[r2SCAN with HSE06 band edges] V₂AlC/4H-SiC (0001) (remark: this method failed its lab check): n-type Schottky barrier height = 0.51 eV, p-type Schottky barrier height = 2.63 eV
[r2SCAN+rVV10] TiO₂ (100) [P4₂/mnm] with a MgB₂ (10-11) [P6/mmm] overlayer (remark: this method failed a lab check: work of separation): work of separation = 1.51 J m⁻²
[r²SCAN] a-Ga₀.₇Hf₀.₃O₁.₆₅/Si₃Ge heterojunction (remark: a learned potential made the glass; this method failed its lab check): gate dielectric density = 6.268 g/cc, optical permittivity of the dielectric = 3.545
[r2SCAN+rVV10] NbN (100) [Fm-3m] with a FeAl₃Si₂ (100) [Pbcn] overlayer: work of separation = 1.83 J m⁻², shortest film–substrate distance = 1.92 Å, contact potential difference Φ(FeAl₃Si₂) − Φ(NbN) = 1.62 eV